Simulation summary

At the r²SCAN level, Y₆WO₁₂ in R3̄, No. 148 shows a density of 5.89 g/cm³, an energy above competing phases of -17 meV/atom and a cohesive energy of 7.14 eV/atom. When Y6WO12 (Fm-3m) is measured, the density is 6000 kg/m³.
At the HSEsol level, Ag₂WS₄ in I4̄2m, No. 121 shows a volume of 24.8 Å³ per atom.
According to r2SCAN+rVV10, Mn₂CoSi in Pnma, No. 62 has a density of 6.89 g/cm³, a cohesive energy of 4.37 eV/atom and a states at Fermi level of 0.60 per eV per atom.
At the r2SCAN+rVV10 level, Fr₃AlCl₆ in R3̄c, No. 167 shows a net magnetic moment of 0.00 μB per atom.